We ran PBE on TmHg (Pm-3m) (remark: doubtful: the average over energy may be far from the value at the Fermi level itself, and can even change the other way) and found that its density of states within about 0.2 eV of the Fermi level is 4.092 states/eV per atom, its mean Fermi velocity is 0.999 10⁵ m/s and its spin polarisation near the Fermi level is -86.47 %.

When InGaSb2 (P3m1) ((0001) biaxial strain, ε = +1%) is calculated with rSCAN, the volume is 32.7 Å³/atom.

We ran PBEsol on a two-dimensional crystal of GeGaSbTe4 (under an in-plane biaxial strain of +2.4%) and found that its energy relative to the unstrained cell is 5.745 meV/atom and its mean in-plane stress, positive in tension is 2.366 N/m.

We ran PBE on Hf4TaC5 (R-3m) and found that its theoretical band gap is 0.00 eV.

We ran r2SCAN on TaWMoN3 (R3) ((0001) biaxial strain, ε = +1.5%) and found that its strain normal to the (0001) plane is -0.884 %.

We ran LDA on ScAlN2 (R-3m) and found that its lowest optical phonon at the zone centre (negative if imaginary) is 223.7 cm⁻¹, its mean electronic relative permittivity is 8.052, its long-wavelength refractive index (mean over directions) is 2.838 and its birefringence (extraordinary less ordinary index) is -0.023.

We ran PBE on GeSiO4 (C2) (ε = -4.5% along [001], all other strain components zero) and found that its theoretical band gap is 4.32 eV.

When RbAlH4 (I-4m2) is calculated with PBEsol (remark: doubtful), the theoretical smallest direct gap is 3.988 eV.

We ran PBE on BaCd2CSe (P3m1) (remark: doubtful) and found that its shear modulus (Hill average) is 26.19 GPa, its Young's modulus (Hill average) is 66.75 GPa, its elastic constant C11 is 79.25 GPa, its elastic constant C12 is 35.04 GPa, its elastic constant C13 is 31.71 GPa and its elastic constant C33 is 88.35 GPa.

When Ca2SrP2O8 (R-3m) (+2.4% [0001] uniaxial strain) is calculated with HSE06@PBE, the theoretical smallest direct gap is 7.399 eV.

We ran PBEsol on HgZn4S3Se2 (Cm) ((0001) biaxial strain, ε = +2%) and found that its volume is 22.2 Å³/atom.

We ran SevenNet-l3i5 (machine-learned potential) on Zr2WTiO8 (Pm) (remark: without LO-TO splitting) and found that its highest zone-center phonon frequency is 726 cm-1.